With r²SCAN+rVV10 shifted to the HSE06 gap, we obtain for AlC4N2H4Br3 in C2/c a long-wavelength refractive index of 1.82, a high-frequency relative permittivity of 3.32, a refractive index at 589 nm of 1.87, an optical anisotropy Δn in the long-wavelength limit of 0.064, a birefringence at 589 nm of 0.071 and an Abbe number V_d of 20. Calculations on monoclinic La3O3(AsO4) in C2/m with r²SCAN yield a heat of formation of -3.13 eV/atom.